DFT results

holmium tritelluride [Cmcm, No. 63]
functional: r²SCAN+rVV10
shear modulus: 25.0 GPa
Young's modulus: 63.8 GPa
Poisson ratio: 0.27
density: 7.69 g/cm³
hydrostatic bulk modulus: 41.9 GPa
universal anisotropy index: 2.1

NiMn2O6 [C2/m, No. 12]
functional: r²SCAN+U+rVV10
shear modulus: 52.1 GPa
Young's modulus: 128 GPa
Poisson ratio: 0.23
density: 4.79 g/cm³
hydrostatic bulk modulus: 44.6 GPa
universal anisotropy index: 13

K3NaZr2Te6 [C2/m]
functional: r²SCAN+rVV10
shear modulus: 17.9 GPa
Young's modulus: 44.7 GPa
Poisson ratio: 0.24
density: 4.54 g/cm³
hydrostatic bulk modulus: 29.1 GPa
universal anisotropy index: 0.76

BaCaTe2 [C2/m]
functional: r²SCAN+rVV10
shear modulus: 21.2 GPa
Young's modulus: 53.1 GPa
Poisson ratio: 0.25
density: 4.79 g/cm³
hydrostatic bulk modulus: 35.5 GPa
universal anisotropy index: 0.98

Sc4ZrP5 [Immm, No. 71]
functional: DFT-r2SCAN
shear modulus: 76.8 GPa
Young's modulus: 187 GPa
Poisson ratio: 0.22
density: 3.79 g/cm³
hydrostatic bulk modulus: 111 GPa
universal anisotropy index: 0.35

Sc6ZrS8 [Fm-3m, No. 225]
functional: DFT-r2SCAN
shear modulus: 59.0 GPa
Young's modulus: 147 GPa
Poisson ratio: 0.24
density: 3.67 g/cm³
hydrostatic bulk modulus: 95.3 GPa
universal anisotropy index: 0.81

Ni3Pd3Ge2Si [P-62m, No. 189]
functional: DFT-r2SCAN
shear modulus: 61.9 GPa
Young's modulus: 167 GPa
Poisson ratio: 0.35
density: 9.45 g/cm³
hydrostatic bulk modulus: 186 GPa
universal anisotropy index: 0.89

ZrCoB4 [Pbam, No. 55]
functional: DFT-r2SCAN
shear modulus: 189 GPa
Young's modulus: 457 GPa
Poisson ratio: 0.21
density: 6.15 g/cm³
hydrostatic bulk modulus: 262 GPa
universal anisotropy index: 0.19

dipotassium pentafluoroaluminate [P4/mmm, No. 123]
functional: DFT-r2SCAN
shear modulus: 18.1 GPa
Young's modulus: 45.5 GPa
Poisson ratio: 0.26
density: 2.59 g/cm³
hydrostatic bulk modulus: 28.4 GPa
universal anisotropy index: 1.7
experimental value: K2AlF5 (K2AlF5-3, orthorhombic Pbcn): density = 2.97 g/cm³ (single crystal, 293 K, X-ray density, single-crystal X-ray diffraction)

NaVO2F2 [P21, No. 4]
functional: DFT-r2SCAN
shear modulus: 22.3 GPa
Young's modulus: 58.2 GPa
Poisson ratio: 0.30
density: 3.15 g/cm³
hydrostatic bulk modulus: 47.4 GPa
universal anisotropy index: 3.1

Ca8P2N3 [C2/m, No. 12]
functional: DFT-r2SCAN
shear modulus: 25.0 GPa
Young's modulus: 64.6 GPa
Poisson ratio: 0.29
density: 2.33 g/cm³
hydrostatic bulk modulus: 51.0 GPa
universal anisotropy index: 1.1

NdZnAsO [P4/nmm, No. 129]
functional: DFT-r2SCAN
shear modulus: 40.9 GPa
Young's modulus: 104 GPa
Poisson ratio: 0.28
density: 6.77 g/cm³
hydrostatic bulk modulus: 76.6 GPa
universal anisotropy index: 0.69